{"compound": "OH-terminated m-HfO₂(1̄11) (terminal OH: 2.3 nm⁻², bridging OH: 2.3 nm⁻²)", "system": "surface Hf atom (bonded to 6 O, and to Cl of the adsorbate; 1.9 Å below the adsorbate-free surface's top heavy atom; one of 2 alike) beside intact adsorbed BCl3, θ = 0.76 nm⁻²", "method": "HSE06 ΔSCF on r2SCAN+rVV10 geometries", "remark": "its lab check passed, but had no case like this; its calibration, in a metal, may not carry over; a bond of the surface opens; less sure for a transition metal in a compound", "Hf 4f7/2 binding energy (referenced to the vacuum level of the adsorbate-free surface, calibrated to one measured line) [eV]": 21.40}
{"compound": "ZrCl₄ adsorbed on single-layer MoS₂ without a substrate", "system": "molecular adsorption, coverage 0.72 nm⁻²", "method": "r2SCAN+rVV10", "shortest nonbonded distance from Zr of the adsorbed species to S of the substrate surface [Å]": 3.86, "largest change in zirconium-chlorine bond length on adsorption [Å]": -0.004}
{"compound": "amorphous InGaZnO₄ quenched at 3 K/ps", "system": "Zn atom (bonded to 6 O at 2.04 to 2.46 Å), quenched, defect-free, sample ID 8", "method": "r²SCAN", "remark": "such values missed their lab check; a learned potential made the glass", "zinc-67 quadrupolar coupling C_Q [MHz]": -12.9, "η (EFG)": 0.87}
{"compound": "gas-phase reaction Nb(OEt)5 → NbH(OEt)4 + MeCHO", "method": "r2SCAN-D4//PBE0-D3(BJ)", "remark": "not checked against measurements", "enthalpy of reaction at 298 K [kJ/mol]": 191.3}
{"compound": "amorphous SiO2 with 4.1 OH per nm²", "system": "gain peak (mostly the O-H stretch of hydrogen-bonded OH bonded to Si) in the infrared difference spectrum (after less before, reacting groups only, field normal to the surface, 20 cm-1 line width) of the step O-H* + SiH3(NiPr2) → O-SiH3* + HNiPr2, 1.5 nm² cell", "method": "r2SCAN+rVV10", "remark": "not checked against measurements; one small patch, and a learned potential made the glass; the product may have lower forms", "IR intensity gain per cell, expressed as a single line of equal peak height [km/mol]": 13}
{"compound": "a shorted capacitor of polar (Pca21) Hf0.5Zr0.5O2 (111) between Ru(0001) electrodes", "system": "6 cation planes thick, ordered alloy, hcp Ru strained to fit the film, abrupt single-domain model, polarization counted from cubic fluorite, with W in place of all the outermost cations and 1 O added for each outermost cation at its top interface, polarized away from the top interface, at the interface that the polarization points toward", "method": "r2SCAN+rVV10", "remark": "not checked against measurements; the film became distorted at an interface", "interfacial O–Ru contact density (O in the film, Ru in the electrode) [per nm²]": 6.6, "shortest O(film)–Ru(electrode) distance [Å]": 2.04, "mean interfacial bond length between film O and electrode Ru [Å]": 2.09, "interfacial Zr–Ru contact density (Zr in the film, Ru in the electrode) [per nm²]": 17.7, "shortest Zr(film)–Ru(electrode) distance [Å]": 2.95, "mean interfacial bond length between film Zr and electrode Ru [Å]": 3.40}
{"compound": "adsorbed NiI₂ on Si-terminated NiSi₂(111)", "method": "optB88-vdW//rev-vdW-DF2", "remark": "the same calculation in rev-vdW-DF2 missed its lab check", "binding energy to the surface (negative if bound) [eV]": -3.56, "formation energy E_f with respect to solid nickel and gaseous HI and H₂ [eV]": -2.83}
{"compound": "Ru self-diffusion along the coincidence interface of Ru(0001) with N-terminated WC-type TaN(0001)", "system": "periodic interface cell with 16:13 surface cells, 13.9° between the lattices, TaN strain 2.2% × 2.2%", "method": "r²SCAN", "remark": "this method missed its lab check; an idealized interface", "activation energy for diffusion along [21̄1̄0] (including any defect formation energy) [eV]": 2.40, "activation energy for diffusion along [011̄0] (including any defect formation energy) [eV]": 2.40, "activation energy in the easiest direction minus the bulk value [eV]": -2.86}
{"compound": "dissociation of Al(N(CH₃)₂)3Cl* into Al(N(CH₃)₂)2Cl* and N(CH₃)₂* on Al-terminated Al₃Ta(110)", "method": "RPBE//rev-vdW-DF2", "remark": "the barrier may be too low, as DFT didn't follow the whole path", "E_a from the adsorbed reactant [eV]": 0.29}
{"compound": "gas-phase reaction NbCl5 + SiH4 → NbHCl4 + SiH3Cl", "method": "CCSD(T)//PBE0-D3(BJ)", "remark": "not checked against measurements", "ΔH‡ (298 K), one step, relative to separated reactants [kJ/mol]": 72.5}
{"compound": "In2O3 (Ia-3) with F on 4.17% of the O sites (1.9×10²¹ cm⁻³)", "system": "periodic array of neutral dopants, at the undoped r2SCAN lattice, no spin-orbit coupling", "method": "TASK on r2SCAN geometries", "remark": "not checked against measurements", "carrier group velocity at the Fermi surface divided by that of the pristine host band, corrected for the array's zone folding": 1, "unfolded-band spectral weight at k_F [%]": 99, "relative F weight in the band's Fermi-surface states [%]": 0.9, "fraction of the band on the replaced host atom prior to doping, at the Fermi surface [%]": 1.9}
{"compound": "elementary step CH₂CH* → CH₂C* + H* on the Si-terminated (011) surface of PtSi (axes b < a < c)", "method": "harmonic transition-state theory on r2SCAN+rVV10//rev-vdW-DF2", "remark": "the same calculation in rev-vdW-DF2 missed its lab check on barriers", "200 °C forward rate constant, log10(k/s⁻¹)": -8.1, "300 °C forward rate constant, log10(k/s⁻¹)": -4.3, "400 °C forward rate constant, log10(k/s⁻¹)": -1.7}
{"compound": "Sr-doped orthorhombic Pbcn HfO₂ with 3.12% of cation sites doped and charge-compensating O vacancies on 1.56% of O sites", "system": "in-plane lattice fixed to the polar phase's (001) plane at -3% biaxial strain, most stable orientation of this phase, one Hf₃₁SrO₆₃ special quasirandom structure", "method": "r²SCAN", "remark": "not checked against measurements", "minimum pseudocubic lattice parameter [Å]": 4.884, "second-longest pseudocubic lattice parameter [Å]": 5.101, "max(a_pc, b_pc, c_pc) [Å]": 5.809}
{"compound": "an O vacancy holding two H in amorphous In-Ga-Zn oxide (In:Ga:Zn = 4:2:3)", "system": "Fermi level at the conduction band minimum, against ½O2 and ½H2", "method": "DD-PBE0", "remark": "a learned potential made the glass; not checked against measurements", "std. dev. of formation energy over sites, q = +2 [eV]": 0.37, "std. dev. of formation energy over sites, q = 0 [eV]": 0.44}
{"compound": "niobium", "space_group": "Im3̄m", "system": "Au_Nb defect", "method": "r2SCAN + defect scattering theory", "dilute-limit defect resistivity per at.% [μΩ cm per at.%]": 3.26}
{"compound": "otherwise adsorbate-free Si(001)-(2×1)", "system": "reaction Si2H5* → SiH2* + SiH3* (decomposition of an adsorbed fragment; the group's SiH3 moves to a surface Si atom that is three or more bonds from its site, and its Si atom bonds to a surface Si atom that is two bonds from its site) at the two atoms of one dimer (Si-Si2H5 and Si-H), 2.36 nm² simulation cell", "method": "HSE06-D3(BJ)//r2SCAN+rVV10", "remark": "not checked against measurements; a state with two lone dangling bonds may have a lower, spin-polarized form; other bonds change too", "Δ_rE [eV]": -0.63}